Simulation summary

compound, system, method, remark, In 1s XPS binding energy shift (initial-state approximation) referenced to the mean of all In sites in the defect-free film [eV], "In 1s binding energy shift in the initial-state approximation, relative to the same atom without the defect [eV]"
amorphous InGaZnO4 (cooled at 3 K/ps), "In atom (bonded to 6 O; 3.40 Å from the defect) at an O vacancy holding one H (charge -1; as H on metal; the missing O was bonded to 3 Ga; nearest metals Ga at 1.9 Å, Ga at 2.4 Å, Ga at 2.5 Å, Ga at 2.7 Å and Zn at 3.4 Å)", r2SCAN meta-GGA, "not checked against measurements; a learned potential made the glass; it may ionize in a larger cell; metals trap two of the electrons, and in HSE06 such forms are almost never as stable as charge +1; without the cell's charged background, about 0.2 eV higher per unit of positive charge; with the core hole its sign may differ", -0.32, -0.07